| compound | space group | system | theory | remark | result |
|---|---|---|---|---|---|
| HfNb3PdIn | P1 | - | PBEsol | - | average nearest-neighbor distance around Hf (CN = 14) 3.047 angstrom |
| Cu2SiSe3 | Imm2 | - | HSEsol | without LO-TO splitting | highest-frequency Γ mode without LO–TO splitting 459 cm^-1 |
| Sr2SeS | P4/mmm | - | HSE06 | - | calculated bandgap energy 3.3 eV |
| K3BO3 | P6_3/m | on the lattice of Tl3BO3 | HSE06 | - | calculated bandgap energy 2.4 eV |
| 3R-WS2 | R3m | +2.4% biaxial strain in the (0001) plane | rev-vdW-DF2 | - | energy relative to the unstrained structure 17.13 meV per atom; direction-averaged in-plane stress σip (positive for tension) 6.414 GPa |
| BeH2 | I-42d | -1.2% uniaxial strain along [100] | PBEsol on HSE06 bands + spin-orbit coupling | - | directionally averaged electron mobility at 300 K 203.9 cm2/V·s; electron mobility parallel to the applied stress at 300 K 181.8 cm2/V·s; mean transverse electron mobility (⊥ to the loading axis, 300 K) 214.9 cm2/V·s; 300 K hole mobility μp, avg. over crystal directions 73.07 cm2/V·s; hole mobility along the stress direction at 300 K 67.75 cm2/V·s; mean transverse hole mobility μh (⊥ loading axis, T = 300 K) 75.74 cm2/V·s |
| half-Heusler MgPtSn | - | - | LDA | - | average volume per atom 20 Å^3/atom |
| Al3Cu2 | I4/mmm | at 4 GPa | HISS | - | electronic DOS in a window of about ±0.2 eV centered on the Fermi energy 0.252 states/eV per atom |